1. the gas-phase ligand exchange Ti(N(CH3)2)4 + AlH(CH3)2 → TiH(N(CH3)2)3 + Al(N(CH3)2)(CH3)2: collision-limit rate theory on PBE0-D3(BJ)//ωB97X-D3(BJ) (remark: not checked against measurements; no saddle was found, and the real rate may be far lower) log10 of an upper bound on the rate constant in cm³ molecule⁻¹ s⁻¹ (100 °C, high-pressure limit) -10.5, log10 of an upper bound on the rate constant in cm³ molecule⁻¹ s⁻¹ (200 °C, high-pressure limit) -10.3, log10 of an upper bound on the rate constant in cm³ molecule⁻¹ s⁻¹ (300 °C, high-pressure limit) -10.1, log10 of an upper bound on the rate constant in cm³ molecule⁻¹ s⁻¹ (400 °C, high-pressure limit) -10.0
2. gas-phase ion-pair formation e⁻ + Ir(EtCp) → Ir⁻ + EtCp⁺ + e⁻: r2SCAN-D4//ωB97X-D3(BJ) (remark: not checked against measurements; a ground state's spin is unsure) thermochemical threshold energy at 0 K 9.24 eV
3. gas-phase dissociative ionization e⁻ + AlMe2(OAc) → AlMe2 + OAc⁺ (rearranged) + 2 e⁻: ωB97M-V//ωB97X-D3(BJ) (remark: not checked against measurements) thermochemical threshold energy at 0 K 13.76 eV
4. diamond cubic Si (space group Fd-3m), interstitial Al, in the growth that favours it most, with chemical potentials relative to the elements of 0 eV for Al: r2SCAN with HSE06 band edges (remark: a lower state may be missing; the defect may not keep this charge in a larger cell; an unsure finite-size correction; not checked against measurements) formation energy with Fermi level at valence band top (charge +3) 2.32 eV
5. A15 Mo3Ge (space group Pm-3n): r²SCAN (remark: not checked against measurements) Fermi surface area summed over both spins 32.5 Å⁻², mean Fermi velocity 6.50 ×10⁵ m/s, density of states at the Fermi level 0.477 states/(eV atom)
6. As-doped 2H-MoS2 (P63/mmc) with 1% of S sites substituted (3.7×10²⁰ cm⁻³), bulk layered crystal, periodic array of neutral dopants, at the undoped r2SCAN+rVV10 lattice, no spin-orbit coupling: r2SCAN on r2SCAN+rVV10 geometries (remark: the same calculation in HSE06 missed its lab check) optical effective mass along c (undoped host with as many holes in rigid bands) 0.913 m_e, optical effective mass perpendicular to c (undoped host with as many holes in rigid bands) 0.734 m_e
7. gaseous AsF4⁻, singlet, anion of: arsenic tetrafluoride: ωB97X-D3(BJ) shortest As-F distance (center to ligand) 1.756 Å, longest As-F distance (center to ligand) 1.884 Å, smallest F-As-F angle 86 degrees, largest F-As-F angle 168 degrees
8. gaseous GaMe2(AsH3), name: (arsine)dimethylgallium: CCSD(T)//ωB97X-D3(BJ) (remark: not checked against measurements) vertical ionization energy 6.19 eV, adiabatic ionization energy 5.27 eV, vertical electron affinity 0.49 eV, adiabatic electron affinity 0.99 eV, anion vertical detachment energy 1.30 eV
9. Cl-covered Si(001)-2×1, with one P atom just under the site, reaction GeH4(g) + Cl* → H* + GeH3Cl(g) (exchange with a surface group; the two bonds swap partners) at a surface Si atom, 2.36 nm² cell: HSE06-D3(BJ)//r2SCAN+rVV10 (remark: not checked against measurements; its electronic state is in doubt) adsorption energy before reaction (negative if bound) -0.19 eV, reaction energy (from the separated reactants to the separated products) 0.29 eV, reaction energy (from the separated reactants to the adsorbed products, before desorption) 0.30 eV
10. Cu2O(100) with 5.6 bridging OH per nm² (a model of copper's native oxide), reaction Ru(PhEt)(Et-chd) → Ru(PhEt)* + Et-chd (Ru(PhEt)(Et-chd) = (1-ethyl-1,4-cyclohexadiene)(ethylbenzene)ruthenium), 1.43 nm² cell, gas at 10 Pa: transition-state theory on rev-vdW-DF2//r2SCAN+rVV10 (remark: this method missed its lab check on sticking probabilities; a higher saddle may lie on the way; a lower path may exist; crowded by its periodic images; with estimated vibrations) Arrhenius activation energy of the reaction from the adsorbed state (250 °C) 2.47 eV, log10 of the rate constant of the reaction from the adsorbed state in s⁻¹ (250 °C) -11.7
11. indium on the boron site in freestanding monolayer h-BN: dielectric-dependent range-separated hybrid r2SCAN (remark: the conduction band edge is a weakly bound state; such values missed their lab check) transition level below conduction band (0/-1) 3.49 eV
12. a-InGaZnO4 (cooling rate 3 K/ps), In atom (neighbours O at 2.06, 2.07, 2.09, 2.19 and 2.23 Å; nearest metal Zn at 3.00 Å), defect-free, quenched sample 2: HSE06 ΔSCF on r2SCAN geometries (remark: not checked against measurements; a learned potential made the glass) core-level In 3d binding-energy shift (relative to its element's mean in the defect-free film) -0.08 eV
13. the gas-phase dissociative ionization e⁻ + AsH2(tBu) → AsH2⁺ + tBu + 2 e⁻: B2GP-PLYP-D3(BJ)//ωB97X-D3(BJ) (remark: not checked against measurements) thermochemical threshold energy at 0 K 11.73 eV
14. gas-phase reaction Al(iPr-amd)I2 → Al(CH3CH(CH3)NC(CH3)NCHCH3)I2 + CH3, iPr-amd: N,N'-diisopropylacetamidinate: PBE0-D3(BJ) (remark: not checked against measurements) reaction enthalpy at 298 K 313.3 kJ/mol, reaction entropy at 298 K and 1 bar 191 J/(mol K)
15. bare Cu(111) against β-Si3N4(0001) with OH and NH densities of 6.0 and 6.0 nm⁻², initial uptake of tetrakis(tert-butoxo)hafnium with no inhibitor, precursor at 10 Pa: transition-state theory on r2SCAN+rVV10 (no better than guessing on published processes) (remark: this method missed its lab check on sticking probabilities; first steps on ideal surfaces, not a film's selectivity; the limits are for a further step that takes 1 s or no time; the slab has a lower form; this approach missed its lab check on selectivity) lower limit of log10 of the uptake rate on Cu(111) over that on hydroxylated Si3N4 (350 °C) 0.9, upper limit of log10 of the uptake rate on Cu(111) over that on hydroxylated Si3N4 (350 °C) 4.6
16. wurtzite AlN with In on 4.17% of the cation sites and Lu on 4.17% of the cation sites, stress-free, one quasi-random Al44In2Lu2N48 cell: r²SCAN longitudinal sound speed along c at open circuit 9.84 km/s
17. OH-terminated amorphous SiO2 (4.1 OH nm⁻²), H2 adsorbed on a full inhibitor layer of benzotriazole (bound by benzotriazole + OH* → C6H4N3* + H2O; 2.1 per nm²), 1.45 nm² cell: transition-state theory on optB88-vdW//r2SCAN+rVV10 (remark: r2SCAN+rVV10 missed its lab check on layers' densities and losses; one patch of a glass that a learned potential made; the slab has a lower form) Arrhenius activation energy of molecular desorption (250 °C) 0.04 eV, log10 of the rate constant of molecular desorption in s⁻¹ (150 °C) 11.6, log10 of the rate constant of molecular desorption in s⁻¹ (250 °C) 11.7, log10 of the rate constant of molecular desorption in s⁻¹ (350 °C) 11.8, log10 of the rate constant of molecular desorption in s⁻¹ (450 °C) 11.8
18. Pt (space group Fm-3m), substrate-free layer, 0.39 nm thick, parallel to the (100) plane, 2 atomic layers, 300 K, current along [001]: PBEsol (remark: not checked against measurements) ballistic conductance per width (Fermi level shifted by -0.2 eV) 6.00 G₀/nm, ballistic conductance per width (Fermi level shifted by -0.1 eV) 6.79 G₀/nm, ballistic conductance per width (Fermi level shifted by +0.1 eV) 9.16 G₀/nm, ballistic conductance per width (Fermi level shifted by +0.2 eV) 9.00 G₀/nm
19. a single W adatom on W(110) with Ni in a quarter of its top layer: r2SCAN+rVV10 (remark: the added element's arrangement is assumed) distance to the nearest W atom (at the easiest hop's saddle) 2.34 Å, height above the clean surface's outermost atom (at the easiest hop's saddle) 1.86 Å, Bader charge (at the easiest hop's saddle) -0.14 e, magnitude of its Hirshfeld spin moment (at the easiest hop's saddle) 0.00 μB
20. reaction HMe-amd* → Me-amd* + H* on Ni/Si-terminated NiSi(111), HMe-amd: N,N'-dimethylacetamidine, Me-amd: N,N'-dimethylacetamidinate: harmonic transition-state theory on r2SCAN+rVV10//rev-vdW-DF2 (remark: the same calculation in rev-vdW-DF2 missed its lab check on barriers) log10 of the forward rate constant in s⁻¹ (200 °C) 7.3, log10 of the forward rate constant in s⁻¹ (300 °C) 8.4, log10 of the forward rate constant in s⁻¹ (400 °C) 9.2, log10 of the backward rate constant in s⁻¹ (300 °C, per site at unit coverages) 3.8, log10 of the reaction probability per collision from the gas (300 °C) 0.0
21. F loss from TiF3* to give TiF2* and F* on Si-terminated C49-TiSi2(021) (a axis shortest, b axis longest): RPBE//rev-vdW-DF2 (remark: the surface itself rearranges) activation barrier from the adsorbed reactant 0.60 eV
22. gaseous Sb(vinyl)Cl2, name: dichloro(vinyl)antimony: ωB97M-V without VV10//ωB97X-D3(BJ) dipole moment 3.34 D
23. the aqueous conversion of [Ru(C7H3NO4)(H2O)3]⁺ (distorted octahedral, doublet, ligand bound by 2 carboxyl O and 1 ring N) to [Ru(C7H4NO4)(OH)(H2O)3]⁺ (octahedral, doublet, ligand bound by 1 carboxyl O and 1 ring N, protonated at carboxyl O), balanced by liquid water; ligand, in any protonation state: dipicolinate: ωB97M-V/SMD//B3LYP-D4 with no outer waters (remark: not checked against measurements) standard Gibbs energy change at 25 °C 29.2 kJ/mol
24. Al2O3/4H-SiC(0001), model's 7 C atoms bonded to three Si and one Al in the 4H-SiC in a stack: PBEsol on HSE06 geometries (remark: atoms' shifts narrowly missed their lab check; one small model of the interface) mean initial-state C 1s binding-energy shift (relative to the mean line inside the 4H-SiC) -0.04 eV, lowest initial-state C 1s binding-energy shift (relative to the mean line inside the 4H-SiC) -0.25 eV, highest initial-state C 1s binding-energy shift (relative to the mean line inside the 4H-SiC) 0.11 eV